orthorhombic HfO2 (Pca21), Y dopant on a Hf site complexed with a F dopant on an O site (Y_Hf–F_O), charge -1, spin 1/2, on the O site with 3 Hf at a mean 2.10 Å, about C1 symmetry, nucleus: Hf with 7 O at 2.04 to 2.27 Å, 5.75 Å from the atom with the most spin by r²SCAN on HSE06 geometries (remark: this charge is never the stable one; the electron may be partly the host's own) → net spin on the atom (in its Voronoi cell) 0.004 electrons
diamond cubic Si (Fd-3m), Te substitutional complexed with an Al substitutional (Te_Si–Al_Si), charge 0, spin 1/2, about C3v symmetry, nucleus: Si with 4 Si at 2.35 to 2.36 Å, 5.76 Å from the atom with the most spin, mean of 6 alike by r²SCAN on HSE06 geometries (remark: the cell is far too small for this state) → net spin on the atom (in its Voronoi cell) 0.007 electrons
4H-SiC, Ti dopant on a Si site complexed with an O dopant on a C site (Ti_Si–O_C), 4H polytype, charge -1, spin 1/2, on the hexagonal site of C and the quasi-cubic site of Si, about Cs symmetry, nucleus: C with 3 Si at 1.84 to 1.86 Å and 1 Ti at 2.30 Å, 2.3 Å from the atom with the most spin by r²SCAN on HSE06 geometries → net spin on the atom (in its Voronoi cell) 0.007 electrons